Calculated properties

Within r²SCAN on HSE06 geometries, Zr on Al's site next to a vacancy of N in wurtzite AlN (P63mc) (charge -1, spin 1/2, about Cs symmetry, nucleus: N with 4 Al at 1.87 to 1.95 Å, 3.52 Å from the atom with the most spin, mean of 2 alike) is found to have an atomic spin population (Voronoi partitioning) of 0.061 electrons.